Calculated properties

Formula & Space group & Case & Theory & Remark & Result \\
\hline
the reaction HCOOH* → HCOO* + H* on Ru(10-15) precovered with 2.2 tmm per nm² & - & 1.35 nm² cell, tmm: trimethylenemethane & rev-vdW-DF2 & this method missed its lab check on clean surfaces' barriers; the layer has a lower arrangement that the search missed; the barrier may be too high, as the path starts above the reactants' lowest state; counts from the reactant's rearranged layer; the top may be too high, as its layer is in a higher form than the reactant's; the search may have missed a lower arrangement of the layer; any barrier to entering the layer is left out & transition-state energy relative to the gas-phase reactant -0.57 eV \\
amorphous In-Ga-Zn oxide (In:Ga:Zn = 5:1:3) & - & Ga atom (bonded to 5 O; 3.05 Å from the defect) at interstitial H (charge -1; as a hydroxyl; nearest metals Zn at 2.5 Å, Zn at 2.8 Å, In at 2.8 Å, In at 2.8 Å and Zn at 2.8 Å) & HSE06 on r2SCAN geometries & such values missed their lab check; a learned potential made the glass; it may ionize in a larger cell; metals trap two of the electrons, and in HSE06 such forms are almost never as stable as charge +1; includes a lasting rearrangement of the glass & ⁷¹Ga quadrupolar coupling constant C_Q -14.4 MHz \\
amorphous Ga-Zn-O with Ga:Zn = 1:1 & - & O atom (bonded to 2 Ga and 1 Zn; 3.24 Å from the defect) at interstitial H (charge -1; as a hydroxyl; nearest metals Zn at 2.2 Å, Zn at 2.5 Å, Ga at 2.7 Å, Ga at 2.8 Å and Ga at 3.0 Å) & HSE06 on r2SCAN geometries & such values missed their lab check; a learned potential made the glass; metals trap two of the electrons; the sign means little, as η is near 1 & electric quadrupole coupling constant C_Q of the O-17 nucleus 3.48 MHz \\
fluorinated m-HfO$_{2}$(001) with 7.6 bridging F/nm² & - & surface Hf atom (bonded to 4 O, 2 F and H; 1.1 Å below the adsorbate-free surface's top heavy atom) beside intact adsorbed Si2H6, coverage 0.95 per nm² & r2SCAN+rVV10 & one of several forms of this termination; the surface is metastable, as it has a lower form & shortest Hf–O bond length 1.94 angstrom; maximum Hf–O bond length 2.20 angstrom; shortest Hf–F bond length 2.09 angstrom; maximum Hf–F bond length 2.14 angstrom; length of the Hf–H bond 2.24 angstrom \\
the aqueous cleavage of the Si-O bond of Si(CH3)(OH)2-OSiH3 (a cluster model of a low-k organosilicate) by HF2⁻ & - & 4 further explicit waters, etchant at 1 mol/L, associative path & ωB97M-V/SMD//B3LYP-D4 & this method missed its lab check & gas-phase electronic term ΔE‡_gas of the Gibbs energy of activation at 25 °C -60.4 kJ/mol; continuum solvation component of the Gibbs free energy barrier at 25 °C 50.2 kJ/mol; ΔZPE term of the free-energy barrier ΔG‡ at 25 °C 9.2 kJ/mol; thermal enthalpy correction to ΔG‡ (excluding ZPE) at 25 °C -4.4 kJ/mol; -TΔS term in the Gibbs free energy barrier at 25 °C 62.7 kJ/mol \\
zinc-blende InP & F-43m & N on P's site next to P on In's site, in its lowest form at each charge & HSE06 & - & defect relaxation volume for q = 0 -27.6 Å^3; slope of the defect formation energy versus biaxial strain in the (001) plane (tensile positive) for charge state 0 111 meV/%; minimum ∂E$_{form}$/∂ε over orientations, uniaxial tension along [110] with lateral relaxation, charge state 0 -11 meV/%; maximum ∂E$_{form}$/∂ε over orientations, uniaxial tension along [110] with lateral relaxation, charge state 0 121 meV/% \\
an O vacancy with added H near the interface of SiO2 on Si0.75Ge0.25(001) strained to Si & - & 5.6 Å into the amorphous SiO2 from interface 1 & TASK & one site in one model; the same calculation in HSE06 missed its lab check & energy of the +1/0 transition level relative to the valence-band edge of Si$_{0.75}$Ge$_{0.25}$ 0.00 eV \\
bare Rh(111) surface & - & Cl atom (bonded to 3 Rh of the surface; one of 2 alike) of reacted WOCl4 (split into Cl2OW (on Rh) and 2 × Cl (on Rh)), coverage 1.01 per nm² & r2SCAN on r2SCAN+rVV10 geometries & other products may be lower & Bader atomic charge q(Cl) in the electronic ground state -0.38 e; Q$_{Bader}$ of Cl (final state, incl. core-hole charge) 0.01 e; adsorbate's uptake of Bader electrons in response to core ionisation (overstates the charge transfer) 0.68 \\
MgZn$_{7}$Se$_{8}$ & F$\bar{4}$3m & In incorporated on the Zn sublattice (In$_{Zn}$), an ordered alloy, on the 4b site with 4 Se neighbours at a mean 2.47 Å & r2SCAN & - & shortest In–Se bond length, q = +1 2.57 angstrom; indium displacement from the lattice site in the +1 charge state 0.01 angstrom \\
bare Co(0001) & - & reaction Co(C5H5)(CO)* → Co(C5H5)* + CO* (further dissociation; following CoCp(CO)2 → Co(C5H5)(CO)* + CO*; the grafted Co is bonded to four Co of the surface), 0.84 nm² cell & rev-vdW-DF2//r2SCAN+rVV10 & not checked against measurements & energy barrier 0.46 eV; E$_{b}$,rev from an intermediate state 0.29 eV \\
α-cristobalite SiO$_{2}$(101) surface with 4.9 single silanol groups per nm² & - & band of the O-H stretch of OH bonded to Hf (the highest in wavenumber of 3 such; one mode per cell) at the reacting site before the step Hf-O-H* + GaMe3 → Hf-O-GaMe2* + CH4 (earlier: HfCl4 binds at O-H and loses Cl as HCl, then H2O replaces the grafted group's Cl with OH, releasing HCl (three times)), 1.6 nm² cell & rev-vdW-DF2 & not checked against measurements & per-cell infrared absorption intensity for light polarized normal to the surface 99 km/mol \\
gaseous Zn(iBu) & - & name: isobutylzinc & binary-encounter-Bethe (BEB) theory on G0W0 levels//ωB97X-D3(BJ) & this method missed its lab check & maximum total electron-impact ionization cross section 15.3 Å² \\
a bilayer of GaSe-type GaInS2 (S-In-Ga-S from the bottom) on GaSe-type GaInS2 (S-Ga-In-S from the bottom) midway between AbbA BccB and AbbA CaaC stacking & - & sites lettered from the bottom, anions in capitals & LDA & not checked against measurements & stacking energy relative to AbbA BccB 14.64 meV per unit cell; interlayer separation measured between the facing planes of atoms 3.012 angstrom \\
wurtzite-type GaN with calcium substituted on 16.7% and zirconium on 16.7% of the cation sites & - & (0001) film at -2% biaxial strain, one quasi-random Ga32Ca8Zr8N48 cell, single domain & PBEsol & not checked against measurements & C$_{11}$ 239 GPa; C$_{12}$ 127 GPa; C$_{13}$ 114 GPa; C$_{33}$ 245 GPa; C$_{44}$ 50 GPa \\
wurtzite gallium(III) nitride & P6$_{3}$mc & W incorporated on the Ga sublattice (W$_{Ga}$), charge +2, spin 1/2, about Cs symmetry, nucleus: N with 1 W at 1.94 Å and 3 Ga at 2.03 Å, 1.94 Å from the atom with the most spin & PBEsol on HSE06 geometries & - & a$_{iso}$(¹⁴N) -2.43 MHz; ¹⁴N anisotropic hyperfine constant b (A∥ = a + 2b) 2.35 MHz; ¹⁴N nuclear quadrupole coupling constant 0.72 MHz; atomic spin population (Voronoi partitioning) 0.057 electrons \\
rutile (titania) & - & Al-H pair (Al$_{Ti}$–H$_{i}$), charge 0, C1 symmetry, local vibrational mode: the highest of 2, mainly a stretch of O-H & PBEsol at r2SCAN's lattice & the perfect host has unstable modes in r2SCAN & harmonic vibrational wavenumber 3356 1/cm \\
amorphous 2:3:1 indium-gallium-zinc oxide & - & O atom (bonded to 3 In and 1 Zn; 2.97 Å from the defect) at an O vacancy (charge 0; the missing O was bonded to 1 In and 2 Ga; nearest metals Ga at 1.7 Å, Ga at 1.8 Å, In at 2.6 Å, In at 3.2 Å and Zn at 3.5 Å) & r2SCAN & such values missed their lab check; a learned potential made the glass & electric quadrupole coupling constant C_Q of the O-17 nucleus 2.27 MHz; EFG asymmetry parameter η 0.44 \\
nitrogen impurity occupying the oxygen site at a head-to-tail 90° domain wall parallel to (101) in the tetragonal phase of PbTiO$_{3}$ & - & charge -1, defect at (0.5, 0.5, 0) of the non-polar parent's cell, one defect per 89 Å² of wall & r2SCAN+rVV10 & - & distance from N to its nearest bonded neighbour at the lowest-energy domain-wall site 1.79 angstrom; q$_{Bader}$(N) at the most stable domain-wall site -1.47 e; minimum bond length at N in the domain where the defect is lowest in energy 1.92 angstrom; q$_{Bader}$(N) in the preferred domain -1.50 e \\
lone Cl adatom on bare wurtzite ZnO(10$\bar{1}$0) & - & - & r2SCAN+rVV10 & this method missed its lab check on barriers; may depend on the cell and k-mesh & E$_{a}$ for hopping along the fast-diffusion direction 0.314 eV; activation energy for adatom hopping in the second easiest direction 1.115 eV \\
bare Mo(110) surface & - & I atom (in I3Ti; bonded to Ti, and to 3 Mo of the surface; one of 3 alike) of reacted TiI4 (split into I3Ti (on Mo) and I (on Mo)), coverage 0.89 per nm² & PBEsol ΔSCF on r2SCAN+rVV10 geometries & its lab check passed, but had no case like this; other products may be lower & BE(I 3d5/2) relative to the Fermi edge with single-line experimental calibration 620.49 eV \\
gas-phase dissociative electron attachment e⁻ + Zr(tBu)(OMe)3 → Zr(tBu)(OMe)2 + OCH3⁻ & - & - & B2GP-PLYP-D3(BJ)//ωB97X-D3(BJ) & not checked against measurements & 0 K thermochemical limit for the reaction 3.67 eV \\
Ta2Si & I4/mcm & free-standing 0.48 nm diameter [110] nanowire, 10 atoms per repeat, as Ta6Si4, 300 K, current along the wire & r2SCAN & not checked against measurements; magnetic here, unlike the bulk, perhaps spuriously; another spin state competes & Sharvin conductance 1.57 G₀; ballistic conductance per unit area 0.664 ×10¹⁵ S/m²; ballistic G/A as a fraction of the bulk value 1.62; σ/σ$_{bulk}$ (same constant τ) 2.75; ratio of majority-spin to total ballistic conductance 63 % \\
platinum & Fm$\bar{3}$m & substitutional Ge on the Pt site at the 1/2⟨110⟩ 60° dislocation, Burgers vector 1/2⟨110⟩, line along ⟨110⟩, glide plane (111), one defect per 8.3 Å of line & RPBE on PBEsol geometries & the same calculation in r2SCAN missed its lab check in other metals & defect–dislocation binding energy, positive for attraction 0.61 eV \\
initially bare α-Al2O3(1-102), after replacing 0.8 O per nm² by S & - & 1.22 nm² cell & HSE06//r2SCAN+rVV10 & - & valence band edge of the top half of the slab, referenced to the vacuum level -6.41 eV; LUMO level of the upper half of the slab relative to vacuum -1.75 eV \\
w-aluminum nitride & - & Li-Ti pair (Li$_{Al}$–Ti$_{Al}$), charge 0, spin 1/2, about Cs symmetry, nucleus: N with 3 Al at 1.82 to 1.84 Å and 1 Li at 1.94 Å, 3.33 Å from the atom with the most spin, mean of 2 alike & r2SCAN on HSE06 geometries & - & atomic spin population (Voronoi partitioning) 0.055 electrons \\
iridium monosilicide & Pnma & Li incorporated on the Si sublattice (Li$_{Si}$) & r2SCAN & - & q$_{Bader}$(Li) 0.84 e; atomic magnetic moment of lithium 0 Bohr magnetons; defect relaxation volume -0.7 Å^3; d$_{min}$(Li-Ir) 2.49 angstrom; d$_{min}$(Li-Si) 2.65 angstrom \\
gas-phase ion-pair formation e⁻ + Mg(EtCp)(NH2) → Mg(EtCp)⁺ + NH2⁻ + e⁻ & - & - & ωB97M-V//ωB97X-D3(BJ) & not checked against measurements & 0 K thermochemical limit for the reaction 9.29 eV \\
anatase TiO2 (I41/amd) with Sb on 6.25% of the Ti sites (1.8×10²¹ cm⁻³) & - & periodic array of neutral dopants, at the undoped r2SCAN lattice, no spin-orbit coupling & TASK on r2SCAN geometries & not checked against measurements & VBM shift upon doping, with host-core alignment -0.131 eV; spectral weight P$_{Km}$(k) of the valence band edge state 98 %; Sb character of the VBM 0.3 %; ΔE$_{CBM}$ (doped minus undoped, host cores aligned) 0.125 eV; Bloch spectral weight of the CB edge 90 %; proportion of the CBM wavefunction residing on Sb 0.1 % \\
Ru dopant at the fcc-Cu Σ17[001](410) STGB & - & one solute atom per 0.79 nm² & RPBE & only its sign in r2SCAN was checked against measurements & ΔW$_{sep}$ per solute atom (Rice-Wang), as-cleaved solute site, negative for embrittlement 0.77 eV \\
tungsten disilicide & I4/mmm & interstitial W (W$_{i}$) & RPBE & not checked against measurements; its lowest form is W on Si's site plus Si interstitial; may not be converged with the cell's size & effective formation energy at 300 °C and exact stoichiometry 9.00 eV; binding energy (positive = bound) for W on Si's site and Si interstitial 1.38 eV \\
an extra Ga atom in amorphous SiO2 of low density & - & mean over cells' lowest sites & HSE06 on r2SCAN geometries & not checked against measurements; the glass is a bond-switching model & (2+/+) charge transition level above the VBM 0.28 eV; (+/0) charge transition level above the VBM 5.64 eV \\
amorphous 3:1:2 indium-gallium-zinc oxide & - & O atom (bonded to 2 In and 2 Ga; 3.27 Å from the defect) at an O vacancy (charge +2; the missing O was bonded to 1 In, 2 Ga and 1 Zn; nearest metals Zn at 2.2 Å, Ga at 2.3 Å, Ga at 2.4 Å, In at 2.5 Å and Zn at 3.4 Å) & r2SCAN & such values missed their lab check; a learned potential made the glass & electric quadrupole coupling constant C_Q of the O-17 nucleus 3.09 MHz; EFG asymmetry parameter η 0.31 \\